Calculated properties

compound & system & functional & length of the newly formed Ga-N bond in the product [Å] \\
\hline
hydroxylated β-Ga2O3(010), with 5.8 terminal OH and 5.8 bridging OH per nm² & reaction OH* + NH3 → NH2* + H2O (surface group's replacement), 1.37 nm² cell & r2SCAN+rVV10 & 1.91 \\